With GGA-PBEsol, we obtain for the (001) surface of ScFe₄Si₂ [P4₂/mnm] (5.6-Å-thick slab) a WF of 4.64 eV. With r²SCAN, we obtain for the (0001) surface of Mg₂CuAl [P6₃/mmc] (12.6-Å-thick slab) (remark: doubtful) a WF of 2.76 eV. With rev-vdW-DF2, we obtain for the (110) surface of Rh4PdAl5 [P4/mmm] (8.3 Å film) a WF of 4.99 eV. Calculations on the (110) surface of ThSb [Pm-3m] (8.1-Å-thick slab) with HSE yield a WF of 3.58 eV. With r²SCAN, we obtain for the (0001) surface of C40 TiSi₂ (6.5-Å-thick slab) a WF of 3.75 eV. Measurements on TiSi2 (Fddd) find a work function of 3.95 eV. Calculations on the (311) surface of Pd2Si [Fm-3m] (11.9 Å film) with GGA-PBEsol yield a WF of 4.63 eV. Measurements on Pd2Si (P-62m) find a work function of 5.1 eV (approximate mid-value of reported values). Calculations on the (11-20) surface of La₂AgSi₃ [P-6m2] (4.2-Å-thick slab) with GGA-PBEsol yield a WF of 3.48 eV. Calculations on the (100) surface of Sr₂Ag₂Ga [C2/c] (10.0-Å-thick slab) with HSE yield a WF of 2.46 eV. With r²SCAN, we obtain for the (100) surface of Mg₅In [Amm2] (6.5-Å-thick slab) a WF of 3.36 eV. Calculations on the (110) surface of IrPtGe₄ [I4₁/amd] (4.2-Å-thick slab) with GGA-PBEsol yield a WF of 4.59 eV. Calculations on a (110)-oriented film of V₂MoMn (with a thickness of about 8 Å) with HSEsol yield a WF of 4.86 eV. Calculations on the (11-20) surface of 4H-Ag [P6₃/mmc] (7.2-Å-thick slab) with SCAN+rVV10 (remark: doubtful) yield a WF of 4.28 eV. In the lab, Ag (Fm-3m) shows a work function of 4.5 eV (approximate value). With r2SCAN+SOC, we obtain for the (110) surface of Hf₃P [I-4] (15.0-Å-thick slab) a WF of 3.34 eV. With HSE, we obtain for the (11-20) surface of Ti₂InN MAX phase (7.6-Å-thick slab) a WF of 3.38 eV. Calculations on the (101) surface of Sr₂Cu₆As₅ [I4/mmm] (4.1-Å-thick slab) with GGA-PBEsol yield a WF of 3.78 eV. Calculations on a (110)-oriented film of ordered Ta₁.₅Nb₀.₅Mn (~9 Å thick ({110} of the parent cubic lattice)) with r²SCAN yield a WF of 4.57 eV.